We ran DFT-r2SCAN on F-43m InSb containing 9.0×10²⁰ cm⁻³ of Si_In defects (6.25% of In sites) (periodic impurity array (q = 0), undoped r2SCAN+rVV10 latt. params., w/o SOC) (remark: the same calculation in HSE06 missed its lab check; the sampled k-points may miss some valleys) and found that its rise of the absorption edge (undoped host with as many electrons in jellium) is 1.145 eV, its optical effective mass (undoped host with as many electrons in jellium) is 0.204 m_e and its unscreened plasma energy (undoped host with as many electrons in jellium) is 2.47 eV.
We ran LAK on r2SCAN geometries on hexagonal AlN (P63mc) with O substituting for 6.25% of the N atoms (3.0×10²¹ cm⁻³) (neutral dopants arranged periodically, fixed undoped r2SCAN cell, without spin-orbit interaction) (remark: the same calculation in HSE06 missed its lab check; the sampled k-points may miss some valleys) and found that its rise of the absorption edge (undoped host with as many electrons in jellium) is 1.005 eV, its optical effective mass (undoped host with as many electrons in jellium) is 0.550 m_e and its unscreened plasma energy (undoped host with as many electrons in jellium) is 2.74 eV.
When F-43m ZnSe containing 3.4×10²⁰ cm⁻³ of N_Se defects (1.56% of Se sites) (neutral dopants arranged periodically, fixed undoped r2SCAN cell, without spin-orbit interaction) is calculated with DFT-r2SCAN (remark: the same calculation in HSE06 missed its lab check), the rise of the absorption edge (undoped host with as many holes in rigid bands) is 0.186 eV, the optical effective mass (undoped host with as many holes in rigid bands) is 0.680 m_e and the unscreened plasma energy (undoped host with as many holes in rigid bands) is 0.835 eV.
When ZnSe (F-43m) with Li on 3.12% of the Zn sites (6.9×10²⁰ cm⁻³) (periodic array of neutral dopants, at the undoped r2SCAN lattice, no spin-orbit coupling) is calculated with DFT-r2SCAN (remark: the same calculation in HSE06 missed its lab check), the rise of the absorption edge (undoped host with as many holes in rigid bands) is 0.272 eV, the optical effective mass (undoped host with as many holes in rigid bands) is 0.695 m_e and the unscreened plasma energy (undoped host with as many holes in rigid bands) is 1.17 eV.